Simulation summary

ordered HgSe0.75Te0.25 (No. 160) by BEEF-vdW -> elastic modulus C44 9.55 GPa, Poisson's ratio ν_H in the Hill approximation 0.357, longitudinal acoustic velocity (polycrystalline average) 2.602 km/s, transverse sound velocity v_t of the polycrystalline aggregate 1.226 km/s, θ_D from the mean sound velocity 127.4 K
WGeSi (No. 15) by PET-OMat-S (machine-learned potential) -> bulk modulus 185 GPa